Calculated properties

DFT-HSE06 run on Li3Tl3CdBr8 (R-3m, no. 166) finished: calculated smallest valence-to-conduction band separation at the same k-point = 3.56 eV, calculated band gap with SOC = 2.56 eV, calculated smallest same-k valence-to-conduction gap with SOC = 3.34 eV
DFT-r2SCAN run on MoPt6In (P4/mmm, no. 123) finished: spectral reflectance R(λ) at 450 nm = 64 %, spectral reflectance R(λ) at 550 nm = 64 %, spectral reflectance R(λ) at 633 nm = 63 %, spectral reflectance R(λ) at 650 nm = 62 %
DFT-r2SCAN run on Zr5MnBi3 (P-62m, no. 189) finished: electric field gradient (EFG) Vzz at manganese nuclei = -3.09 ×10²¹ V/m², EFG asymmetry parameter η at the Mn site = 0.00, magnitude of the Mn quadrupole coupling constant = 24.6 MHz, highest zero-field quadrupole resonance frequency of the Mn nuclei = 7.39 MHz
DFT-r2SCAN run on Mg4Co (Ibam, no. 72) finished: shortest Co–Co distance = 2.55 Å, dNN(Mg–Co) = 2.63 Å